DFT results

With DFT-r2SCAN, we obtain for B-site In at the 90° As-core Shockley partial in BAs in F-43m (Burgers vector 1/6⟨112⟩, line along ⟨110⟩, glide plane (111), core structure: glide set, with the double-period reconstruction, one defect per 13.5 Å of line) a d<sub>NN</sub>(In) at the dislocation core, q = -2 of 2.47 Å, a Löwdin atomic charge of In at the dislocation core (defect charge state -2) of 0.15 e, a distance of the lowest-energy site from the dislocation core centre, charge state -2 of 3.3 Å and an excess Voronoi volume of its most stable site in the clean dislocation core, for charge state -2 of 9.9 %.
With HSE06 ΔSCF on r2SCAN+rVV10 geometries, we obtain for an O atom (bonded to H and O, and to Ga of the surface) of intact adsorbed H2O2 on clean (110)-oriented In<sub>0.5</sub>Ga<sub>0.5</sub>As surface (coverage 0.69 × 10¹⁴ cm⁻²) (remark: not checked against measurements; the alloy is an ordered stand-in; at best metastable, as a reacted form is lower; less sure, as electrons probably drifted into a level that the hole pulls down) an O 1s binding energy shift relative to the O atom bonded to H and O in gas-phase H<sub>2</sub>O<sub>2</sub> of -2.02 eV.
With rev-vdW-DF2, we obtain for the reaction HfCl* → Hf* + Cl* on the Hf/N-terminated HfN(100) surface (remark: this method puts whole depositions too far uphill) a reaction energy with each species adsorbed separately of 0.58 eV.
With HSE06 on r2SCAN+rVV10 geometries, we obtain for ZnO with dual cation substitution by Li (25%) and Al (25%) in the layered-hexagonal (h-BN-type) phase, layers held planar (fully relaxed, single Zn<sub>24</sub>Li<sub>12</sub>Al<sub>12</sub>O<sub>48</sub> SQS) (remark: not checked against measurements) a total energy relative to the wurtzite structure of 69.6 meV per formula unit.
With r2SCAN+rVV10//rev-vdW-DF2, we obtain for the reaction Pt(CH2CHCH2)2* → Pt(CH2CHCH2)(CH2CHCH)* + H* on Si-terminated PtSi(011) (axes b < a < c) precovered with 17.7 Pt per nm² (1.58 nm² cell) (remark: the same calculation in rev-vdW-DF2 missed its lab check on clean surfaces' barriers; DFT didn't follow the whole path; it binds differently on the clean surface) a transition-state destabilization relative to the clean surface, both energies referenced to the gas (positive = less stable) of 1.14 eV.
With DFT-HSE06, we obtain for Cd on B's site beside a vacancy of N in free-standing monolayer h-BN (remark: depends on the cell's size; not checked against measurements) an E<sub>b</sub> (neutral pair from neutral constituents, positive = bound) of 7.08 eV.
With DFT-PBEsol, we obtain for O interstitial at the Σ5 (210)[001] symmetric tilt GB in fcc Cu (1 O atom per 0.14 nm² of GB, loaded normal to the GB at 0 K, lateral dimensions fixed, 30-site bicrystal, minimum width 3.6 Å, GB spacing 12 Å, strain relative to the clean bicrystal length, tension positive) (remark: a rearranged structure's, as it has already given way in part) an axial stress at an applied strain of 24% of 12.4 GPa, an axial stress at an applied strain of 27% of 14.3 GPa, an axial stress at an applied strain of 28.5% of 15.1 GPa and an axial stress at an applied strain of 29.25% of 15.5 GPa.
With r2SCAN+rVV10, we obtain for the reaction P=O + HCl → P(Cl)-OH of one molecule with one P=O bond in Si<sub>28</sub>B<sub>6</sub>P<sub>4</sub>O<sub>75</sub> glass (a borophosphosilicate with Si, B and P in the atomic proportions 14:3:2) (lowest-lying among such bonds considered) (remark: barely checked against measurements; the glass is a bond-switching model; probably about 0.2 eV too low, to judge by coupled cluster on molecules; the molecule may have easier ways to react) an E<sub>TS</sub> (vs. free gas + empty glass) of 0.48 eV.
With DFT-r2SCAN, we obtain for an In atom (bonded to 5 O; 2.83 Å from the defect) at an O vacancy holding one H (charge +1; as H on metal; the missing O was bonded to 3 In; nearest metals In at 1.9 Å, In at 2.0 Å, In at 2.1 Å, Zn at 3.5 Å and In at 3.5 Å) in indium zinc oxide (amorphous, 5 In per 1 Zn) (remark: such values missed their lab check, which had only other elements; a learned potential made the glass) a quadrupole coupling constant C_Q of ¹¹⁵In of -187 MHz and an electric field gradient asymmetry parameter of 0.12.
Calculations on the removal of one surface atom as NO(g) on initially clean cubic TaN(100) after adsorption of 15.6 O atoms per nm² (A = 0.77 nm² per surface cell) with RPBE//r2SCAN+rVV10 (remark: not checked against measurements; a rebuilt layer, which a real surface needn't reach; an upper bound; r2SCAN+rVV10's magnetism here may be an artefact; the slab may be too thin; the starting surface has a lower form) yield an E<sub>removal</sub> (easiest site found, any ligands from the surface) of 5.68 eV.
Calculations on a Si atom (bonded to F and 3 C) of intact adsorbed SiMe3F on Ir(111) slab with a p(2×2) array of O adatoms in threefold fcc positions (¼ monolayer) (coverage 0.98 × 10¹⁴ cm⁻²) with r2SCAN+rVV10 yield a bonded Si–F distance of 1.65 Å, a bonded Si–C distance of 1.85 Å and a height above the topmost non-hydrogen atom of the adsorbate-free surface of 2.6 Å.
With DFT (LDA), we obtain for ZB ZnO containing 4.17% lithium and 4.17% boron (cation basis) (fully relaxed, single Zn<sub>44</sub>Li<sub>2</sub>B<sub>2</sub>O<sub>48</sub> SQS) (remark: the same calculation in HSE06 missed its lab check) a calculated band-gap energy (counting any defect levels) of 0.81 eV.
With DFT-r2SCAN, we obtain for a Ga atom (bonded to 5 O; 3.74 Å from the defect) at interstitial H (charge -1; as H on metal; nearest metals Ga at 1.6 Å, Ga at 2.7 Å, Zn at 2.7 Å, Zn at 3.0 Å and Zn at 3.3 Å) in amorphous InGaZnO_x (In/Ga/Zn molar ratio 1/2/1) (remark: not checked against measurements; a learned potential made the glass; usually not the lowest form at this charge; without the cell's charged background, about 0.2 eV higher per unit of positive charge; with the core hole its sign may differ) a Ga 1s XPS binding energy shift (initial-state approximation) referenced to the mean of all Ga sites in the defect-free film of 0.16 eV and an initial-state Ga 1s core-level shift (CLS) from the same atom's binding energy in the pristine structure of -0.11 eV.
With rev-vdW-DF2//r2SCAN+rVV10, we obtain for the ligand transfer O* + CCl4 → O-CCl3* + Cl*, which hands Cl to a top Ni atom (originally bonded to 5 O) on (100)-oriented NiO with a clean surface (A = 1.38 nm² per surface cell) (remark: not checked against measurements; other bonds change too) a reaction energy from the separated reactants to the product of -2.68 eV.
Calculations on a Ga atom (bonded to 3 N at 1.99 to 2.05 Å; 1.8 Å from the defect's centre; 0.6 Å into the GaN from the interface at the Ga face (0001) of GaN) at an O vacancy (charge 0; 1.1 Å into the amorphous Al2O3 from the interface at the Ga face (0001) of GaN) in a stack of Al2O3 on GaN(0001) with PBEsol ΔSCF on HSE06 geometries (remark: atoms' shifts narrowly missed their lab check; one small model of the interface; the glass has partly ordered) yield a defect-induced shift in the Ga 2p binding energy of the same atom of -0.55 eV, an initial-state term of ΔE<sub>B</sub>(Ga 2p) relative to the same atom in the defect-free model of -0.09 eV and a final-state component of the Ga 2p CLS vs. the same atom in the defect-free cell of -0.46 eV.
With DFT-HSE06, we obtain for Pd on Si's site in Si2CN4 in Aea2 (remark: less sure for a partly filled d or f shell; a charge may not be stable; the carriers may be the host's own; the host's gap may be too narrow) an E(3-/4-) - E<sub>VBM</sub> of 5.76 eV and an E<sub>CBM</sub> - E(3-/4-) of 0.03 eV.
With PBEsol on HSE06 geometries, we obtain for a Si–vacancy defect pair (Si<sub>As</sub>–V<sub>As</sub>) in zinc-blende GaAs in F-43m (charge -1, spin 1/2, about C1 symmetry, nucleus: Si with 4 Ga at 2.35 to 2.41 Å, part of the defect, 4.6 Å from the atom with the most spin) (remark: this charge is never the stable one) a ∫(ρ↑ − ρ↓) dV over the atom's Voronoi cell of 0.002 electrons.
Calculations on wurtzite ZnO with 8.33% Be on the cation sublattice (+1% biaxially strained (0001) film, disorder represented by a single Zn<sub>44</sub>Be<sub>4</sub>O<sub>48</sub> SQS, concerted polarization flip through the flat-layered hexagonal structure) with HSE06 on r2SCAN+rVV10 geometries (remark: not checked against measurements) yield a polarisation switching barrier of 224.6 meV per formula unit.
Calculations on the ligand transfer F* + SiCl3(CH3) → Cl* + SiFCl2(CH3), which hands Cl to a top Zn atom (originally bonded to 5 F) on ZnF<sub>2</sub>(110) (A = 1.65 nm² per surface cell) with r2SCAN+rVV10 yield a zero-point correction to the activation barrier from the adsorbed state of 0.00 eV, a ZPE correction to E<sub>TS</sub> (referenced to separated reactants) of 0.01 eV, a ZPE correction to the adsorption energy before reaction of 0.02 eV and a ΔZPE of reaction (separated reactants → separated products) of 0.00 eV.
With r2SCAN-D4/SMD//B3LYP-D4 with no outer waters and a literature proton hydration energy, we obtain for the aqueous equilibrium [Ru(C3H2O4)2(H2O)2]⁻ ⇌ [Ru(C3H2O4)2(OH)(H2O)]²⁻ + H⁺ (ligand, in any protonation state: malonate) (remark: the same calculation in ωB97M-V/SMD missed its lab check; the method's mean absolute error on like measurements is 4.0 log units) an acidity constant pK_a at 25 °C of 5.4.
With rev-vdW-DF2, we obtain for an ordered monolayer of the phosphonic acid C4H11O3P (R-PO(OH)2 → RPO3* + H2, R = butyl) on bare Al(111) (4.15 molecules per nm², 2 per cell) (remark: this kind of calculation missed its lab check; such tilts were far too large) an average tail tilt angle from the surface normal of 46 °.
With DFT-HSE06, we obtain for a dangling bond on a Ge atom back-bonded to three Ge atoms, with Cl added, near the interface between HfO<sub>2</sub> and Ge(001) (in the germanium, 0.4 Å away from interface 1 with HfO<sub>2</sub>, top (001) face) (remark: one site in one model; the passivant also bonds to other atoms) a net spin moment, q = +2 of 0.00 Bohr magnetons, a shortest bond length of the Cl atom, to Ge, charge state +2 of 2.232 Å and an IAO partial charge on Cl (charge state +2) of -0.20 e.
With DFT-HSE06, we obtain for V_In near the interface of Al<sub>2</sub>O<sub>3</sub> with cation-terminated In<sub>0.5</sub>Ga<sub>0.5</sub>As(001) (3.3 Å into the In0.5Ga0.5As from interface 2, the lower cation-terminated (001) face of In0.5Ga0.5As against Al2O3, at a site bonded to 4 As) (remark: one site in one model; one charge is only metastable; the defect moves or rebonds away from this site; not converged with the cell's size; this method missed its lab check; includes rebonding) a ΔQ = (Σ m<sub>i</sub> ΔR_i²)^½ between charge states +3 and +2 of 17.0 amu^½ Å.
With DD-PBE0 on HSE06 geometries, we obtain for a Si–Y defect pair (Si<sub>Al</sub>–Y<sub>Al</sub>) in wurtzite AlN (charge 0, spin 1/2, about C1 symmetry, nucleus: Al with 4 N at 1.86 to 1.96 Å, 2.97 Å from the atom with the most spin) (remark: the isotropic part lacks core polarization) a ²⁷Al isotropic hyperfine coupling constant of 6.92 MHz and an axial part b of the aluminum-27 hyperfine interaction (A∥ = A<sub>iso</sub> + 2b) of 6.97 MHz.